Calculated properties

Calculations on Ac$_2$NCl$_3$ (Ibam, #72) with r2SCAN+rVV10 yield an elastic stiffness constant C$_{44}$ of 10.2 GPa, an elastic stiffness constant C$_{55}$ of 10.4 GPa and an elastic stiffness constant C$_{66}$ of 21.5 GPa. With r2SCAN meta-GGA, we obtain for SrGeF$_6$ (Fm$\bar{3}$m, #225) an elastic stiffness constant C$_{11}$ of 146 GPa, an elastic stiffness constant C$_{12}$ of 10.3 GPa and an elastic stiffness constant C$_{44}$ of 6.7 GPa. With r2SCAN+U, we obtain for FeTi$_4$(PO$_4$)$_6$ (P$\bar{1}$, #2) an elastic stiffness constant C$_{44}$ of 66.3 GPa, an elastic stiffness constant C$_{55}$ of 60.7 GPa, an elastic stiffness constant C$_{66}$ of 55.2 GPa, an elastic stiffness constant C$_{14}$ of -1.6 GPa, an elastic stiffness constant C$_{15}$ of -10.6 GPa and an elastic stiffness constant C$_{16}$ of -10.6 GPa. With r2SCAN+U, we obtain for CoSiF$_6$ (R$\bar{3}$, #148) an elastic stiffness constant C$_{15}$ of -14.7 GPa. With r2SCAN meta-GGA, we obtain for PrPdCd (P$\bar{6}$2m, #189) an elastic stiffness constant C$_{11}$ of 112 GPa, an elastic stiffness constant C$_{12}$ of 63.1 GPa, an elastic stiffness constant C$_{13}$ of 68.9 GPa, an elastic stiffness constant C$_{33}$ of 102 GPa and an elastic stiffness constant C$_{44}$ of 34.0 GPa. Calculations on LaCuPb (P6$_3$/mmc, #194) with r2SCAN meta-GGA yield an elastic stiffness constant C$_{11}$ of 138 GPa, an elastic stiffness constant C$_{12}$ of 51.3 GPa, an elastic stiffness constant C$_{13}$ of 40.2 GPa, an elastic stiffness constant C$_{33}$ of 80.6 GPa and an elastic stiffness constant C$_{44}$ of 42.4 GPa. With r2SCAN meta-GGA, we obtain for W$_2$NiIr (Pmm2, #25) an elastic stiffness constant C$_{11}$ of 587 GPa, an elastic stiffness constant C$_{12}$ of 182 GPa, an elastic stiffness constant C$_{13}$ of 198 GPa, an elastic stiffness constant C$_{22}$ of 594 GPa, an elastic stiffness constant C$_{23}$ of 209 GPa and an elastic stiffness constant C$_{33}$ of 529 GPa. With r2SCAN meta-GGA, we obtain for Sc$_4$Mg$_5$In (C2/m, #12) an elastic stiffness constant C$_{44}$ of 15.9 GPa, an elastic stiffness constant C$_{55}$ of 49.4 GPa, an elastic stiffness constant C$_{66}$ of 54.0 GPa, an elastic stiffness constant C$_{15}$ of 23.3 GPa, an elastic stiffness constant C$_{25}$ of -15.2 GPa and an elastic stiffness constant C$_{35}$ of -5.8 GPa. Calculations on GdGaO3 (Pnma) with r2SCAN meta-GGA yield an elastic stiffness constant C$_{11}$ of 282 GPa, an elastic stiffness constant C$_{12}$ of 146 GPa, an elastic stiffness constant C$_{13}$ of 143 GPa, an elastic stiffness constant C$_{22}$ of 300 GPa, an elastic stiffness constant C$_{23}$ of 145 GPa and an elastic stiffness constant C$_{33}$ of 320 GPa. With r2SCAN meta-GGA, we obtain for BaMnP2S8 (P-3) an elastic stiffness constant C$_{11}$ of 86.0 GPa, an elastic stiffness constant C$_{12}$ of 16.5 GPa, an elastic stiffness constant C$_{13}$ of 18.1 GPa, an elastic stiffness constant C$_{33}$ of 51.7 GPa, an elastic stiffness constant C$_{44}$ of 27.5 GPa and an elastic stiffness constant C$_{14}$ of 6.4 GPa. Calculations on NiTiO$_3$ (P1, #1) with r2SCAN+U yield an elastic stiffness constant C$_{24}$ of 0.2 GPa, an elastic stiffness constant C$_{25}$ of -1.6 GPa, an elastic stiffness constant C$_{26}$ of -2.6 GPa, an elastic stiffness constant C$_{34}$ of 0.7 GPa, an elastic stiffness constant C$_{35}$ of 4.0 GPa and an elastic stiffness constant C$_{36}$ of -4.6 GPa. With r2SCAN+rVV10, we obtain for C$_{16}$H$_{38}$Br$_2$N$_2$O$_2$ (P$\bar{1}$, #2) an elastic stiffness constant C$_{11}$ of 23.2 GPa, an elastic stiffness constant C$_{12}$ of 12.9 GPa, an elastic stiffness constant C$_{13}$ of 12.0 GPa, an elastic stiffness constant C$_{22}$ of 17.3 GPa, an elastic stiffness constant C$_{23}$ of 8.3 GPa and an elastic stiffness constant C$_{33}$ of 21.5 GPa. With r2SCAN meta-GGA, we obtain for Ca$_2$Ru$_2$Ge$_2$C (C2/m, #12) an elastic stiffness constant C$_{11}$ of 189 GPa, an elastic stiffness constant C$_{12}$ of 56.2 GPa, an elastic stiffness constant C$_{13}$ of 36.8 GPa, an elastic stiffness constant C$_{22}$ of 172 GPa, an elastic stiffness constant C$_{23}$ of 58.5 GPa and an elastic stiffness constant C$_{33}$ of 139 GPa. Calculations on KAu$_4$Sn$_6$ (Fddd, #70) with r2SCAN meta-GGA yield an elastic stiffness constant C$_{44}$ of 17.3 GPa, an elastic stiffness constant C$_{55}$ of 35.3 GPa and an elastic stiffness constant C$_{66}$ of 24.1 GPa. Calculations on BaLaN$_4$ (C2, #5) with r2SCAN meta-GGA yield an elastic stiffness constant C$_{46}$ of 26.5 GPa. Calculations on C$_{16}$H$_{20}$Cl$_2$FeMnN$_6$O$_2$ (P$\bar{1}$, #2) with r2SCAN+rVV10 yield an elastic stiffness constant C$_{11}$ of 24.6 GPa, an elastic stiffness constant C$_{12}$ of 5.4 GPa, an elastic stiffness constant C$_{13}$ of 9.6 GPa, an elastic stiffness constant C$_{22}$ of 32.9 GPa, an elastic stiffness constant C$_{23}$ of 13.1 GPa and an elastic stiffness constant C$_{33}$ of 30.3 GPa. Calculations on Fe$_4$RhPt (Cmmm, #65) with r2SCAN meta-GGA yield an elastic stiffness constant C$_{44}$ of 118 GPa, an elastic stiffness constant C$_{55}$ of 49.0 GPa and an elastic stiffness constant C$_{66}$ of 119 GPa. With r2SCAN+U, we obtain for Sr$_2$VO(PO$_4$)$_2$ (Cc, #9) an elastic stiffness constant C$_{11}$ of 204 GPa, an elastic stiffness constant C$_{12}$ of 58.9 GPa, an elastic stiffness constant C$_{13}$ of 77.6 GPa, an elastic stiffness constant C$_{22}$ of 236 GPa, an elastic stiffness constant C$_{23}$ of 64.7 GPa and an elastic stiffness constant C$_{33}$ of 134 GPa. Calculations on Sc$_3$Hf$_2$Si$_4$ (P4$_1$2$_1$2, #92) with r2SCAN meta-GGA yield an elastic stiffness constant C$_{11}$ of 214 GPa, an elastic stiffness constant C$_{12}$ of 82.2 GPa, an elastic stiffness constant C$_{13}$ of 65.9 GPa, an elastic stiffness constant C$_{33}$ of 216 GPa, an elastic stiffness constant C$_{44}$ of 66.5 GPa and an elastic stiffness constant C$_{66}$ of 98.9 GPa. Calculations on Pd4Cu3Sb2 (C2/m) with r2SCAN meta-GGA yield an elastic stiffness constant C$_{46}$ of 0.8 GPa. With r2SCAN+rVV10, we obtain for C$_{23}$H$_{30}$O$_9$ (P1, #1) an elastic stiffness constant C$_{24}$ of -0.1 GPa, an elastic stiffness constant C$_{25}$ of -1.8 GPa, an elastic stiffness constant C$_{26}$ of -1.6 GPa, an elastic stiffness constant C$_{34}$ of -0.9 GPa, an elastic stiffness constant C$_{35}$ of -0.1 GPa and an elastic stiffness constant C$_{36}$ of 0.6 GPa. Calculations on TaRuIrPt (Pmmm, #47) with r2SCAN meta-GGA yield an elastic stiffness constant C$_{11}$ of 495 GPa, an elastic stiffness constant C$_{12}$ of 240 GPa, an elastic stiffness constant C$_{13}$ of 228 GPa, an elastic stiffness constant C$_{22}$ of 518 GPa, an elastic stiffness constant C$_{23}$ of 194 GPa and an elastic stiffness constant C$_{33}$ of 534 GPa. With r2SCAN meta-GGA, we obtain for LaIr$_2$B$_2$ (Fddd, #70) an elastic stiffness constant C$_{11}$ of 240 GPa, an elastic stiffness constant C$_{12}$ of 153 GPa, an elastic stiffness constant C$_{13}$ of 189 GPa, an elastic stiffness constant C$_{22}$ of 338 GPa, an elastic stiffness constant C$_{23}$ of 124 GPa and an elastic stiffness constant C$_{33}$ of 264 GPa. With r2SCAN meta-GGA, we obtain for La$_2$ZnGa$_2$ (C2/m, #12) an elastic stiffness constant C$_{46}$ of 0.6 GPa.